Calculated properties

- tetragonal ordered Hf0.5Zr0.5C (#123), O substitutional on C (next to 2 Hf and 4 Zr), 12.5% O-doped: r2SCAN density of states within about 0.4 eV of the Fermi level 0.185 states/eV per atom
- fcc Co: revPBE net moment 1.64 μB per atom [expt.: saturation moment per atom = 1.7 μB (close-packed cubic)]
- tetragonal ZnRu2Si (#123), Fe substitutional on Ru, 6.25% Fe-doped: PBE density of states within about 0.4 eV of the Fermi level 0.701 states/eV per atom, spin polarisation near the Fermi level -10.07 %, net spin moment of the cell 3.245 μB, largest spin moment on one atom 2.327 μB
- Al3Ru2, (001) surface slab, ca. 7 Å thick: PBEsol lattice constant a 3.073 Å, mean distance to the nearest neighbour 2.515 Å, height between the outermost atoms 5.442 Å
- cubic Cu3Ag2Se4 (#215), Ca substitutional on Ag (site 1 of 2), substitution level 1/8: PBEsol lattice constant a 5.773 Å, mean distance from the doped site to its 4 nearest neighbours 2.572 Å, change in volume per atom 1.766 %
- tetragonal ordered Sr0.5Ca0.5TiO3 (#121), Bi substitutional on Ca, substitution level 1/4: r²SCAN+D3(BJ) (remark: doubtful: it includes the strain energy of another functional's geometry) substitution energy 5.95 eV
- In3GaSe4 (Pm): PBE+D3(BJ) hole mass (harmonic mean over directions) 0.120 m_e
- trigonal Cd6S3TeSe2 (#157): PBE volume 28.8 Å³ per atom
- monoclinic ordered Hf0.5Ti0.5O2 (#12), (100) facet, thickness t = 10.1 Å: PBEsol electron affinity 3.66 eV
- rock salt PbSe, (001) facet, thickness t = 18.3 Å: WC (remark: doubtful: it includes the strain energy of another functional's geometry) surface energy 0.24 J/m²
- rhombohedral Ni3C: PBEsol density of states within about 0.4 eV of the Fermi level 0.591 states/eV per atom
- ilmenite-type SnZnO3 (#148), (0001) facet, thickness t = 19.1 Å: PBE surface energy 0.34 J/m²
- trigonal ordered Al0.5Ga0.5P (#156), neutral Ga-site vacancy (site 2 of 2), vs. pure elements, 32 atoms/cell: PBE (remark: doubtful) defect formation energy 4.14 eV
- tetragonal In3NAs2 (#119), (100) facet, thickness t = 8.1 Å: PBE (remark: doubtful: it includes the strain energy of another functional's geometry) surface energy 0.46 J/m²
- monoclinic W3TaGe4Si4 (#8): r2SCAN density 10.85 g/cm³, mean distance to the nearest neighbour 2.634 Å, lattice constant a 8.705 Å, lattice constant b 3.273 Å, lattice constant c 12.75 Å, β of the conventional cell 107.1 °
- trigonal NbSiC2 (#156), neutral Nb-site vacancy (site 1 of 2), vs. pure elements, 32 atoms/cell: LDA defect formation energy 4.24 eV